Calculated properties

Calculations on InGaZnO4 (amorphous, OH-terminated, rearranged) with Br substituted for OH at an areal density of 3.4 nm⁻² (1.16 nm² slab cell) with r²SCAN+rVV10 (remark: a rebuilt layer, which a real surface needn't reach; one patch of a glass that a learned potential made) yield an average Bader charge, before surface modification, on surface Zn atoms that receive 1 added Br of 1.33 e, a q_Zn from Bader analysis, averaged over surface Zn with 1 bonded added Br, after modification of 1.24 e, an average backbond length to O before the modification for surface Zn bound to 1 of the added Br (intact backbonds only) of 1.977 angstrom and an avg. Zn-O back bond length, modified surface, intact bonds, surface Zn with 1 added Br of 1.947 angstrom.